Compound & Space group & System & Functional & Remark & Result \\
\hline
In2GaTe2Se & I4mm & - & r2SCAN+D4 & - & average DOS within approximately ±0.2 eV of the Fermi level 0.433 states/eV per atom \\
Zr2PdAl3 & R-3m & tantalum-for-zirconium substitution (Ta(Zr)), on 1 of 8 sublattice sites & PET-OMat-S (machine-learned potential) & - & substitution energy 0.86 eV \\
K2HgTe2 & Ibam & bismuth-for-tellurium substitution (Bi(Te)), on 1 of 12 sublattice sites & r2SCAN meta-GGA & - & substitution energy 1.78 eV \\
Mg2LaAs2 & P-3m1 & (10-11)-oriented surface, 10.0 Å thick & r2SCAN meta-GGA & - & surface energy γ 1.05 J m⁻² \\
Bi2Ti2O7 & C2/m & - & DFT (PBEsol) & - & directionally averaged hole effective mass (harmonic mean) 2.067 m₀; GH 22.89 GPa; Young's modulus (Voigt–Reuss–Hill average) 60.46 GPa; Poisson's ratio νH in the Hill approximation 0.321; isotropic aggregate VP 3.680 km s⁻¹ \\
MnPtNi4 & P2/m & - & DFT (PBEsol) & - & mean atomic volume 11.6 A^3/atom \\
K2LiRhH6 & Fm-3m & - & DFT-LDA & - & bulk modulus B0 37 GPa \\
Ge5Si9C2 & Pm & indium-for-silicon substitution (In(Si)) (site 4 of 9), on 1 of 18 sublattice sites & PET-OMAD-S (machine-learned potential) & - & substitution energy 1.41 eV \\
Li2ClBr & P-4m2 & S substituting for Br, 1 in 8 & WC & - & calculated largest energy gap near the Fermi level 4.084 eV; calculated HOMO-LUMO gap 0.000 eV \\
GdVO3 & Pnma & - & HSE06 hybrid DFT & not the ground state & maximum local spin moment 6.937 μB \\
SrAg8Ga4 & C2/m & neutral gallium vacancy (V(Ga)), periodic cell with 26 atoms & MS1 & - & average DOS within approximately ±0.4 eV of the Fermi level 0.328 states/eV per atom \\
Au2Ga2Sn & P6_3/mmc & (0001)-oriented surface, 19.1 Å thick & DFT (PBEsol) & - & surface energy γ 0.84 J m⁻² \\
Mn2V2Cr3Ru & Pmmm & - & r2SCAN meta-GGA & doubtful & Poisson's ratio νH in the Hill approximation 0.260; isotropic aggregate VP 5.919 km s⁻¹; polycrystalline shear wave velocity 3.373 km s⁻¹; Debye temperature (elastic) 471.2 K \\
CuRhSnSe4 & Imma & iridium-for-rhodium substitution (Ir(Rh)), on 1 of 4 sublattice sites & r2SCAN meta-GGA & - & calculated largest energy gap near the Fermi level 0.458 eV; calculated HOMO-LUMO gap 0.458 eV \\
Y5SnSi2 & I4/mcm & neutral silicon vacancy (V(Si)), 32-site supercell, all Δμ = 0 relative to the elemental phases & PET-OMat-S (machine-learned potential) & - & ΔEf 2.54 eV \\
SnHgS2 & P-3m1 & (11-20)-oriented surface, 3.6 Å thick & DFT (PBEsol) & - & VBM depth below vacuum 4.72 eV \\